compound; space group; case; theory; remark; result
YAuAgIn; F-43m, cubic; -; HSE06; -; "density of states within about 0.2 eV of the Fermi level 0.294 states/eV per atom; mean Fermi velocity 8.627 10⁵ m/s"
ordered Sn0.6Ge0.1Si0.3; R3m, rhombohedral; neutral vacant silicon site (VSi) (next to 3 Si and 1 Sn), 30-atom cell, from the pure elements; TPSS; doubtful: it includes the strain energy of another functional's geometry; formation energy 1.28 eV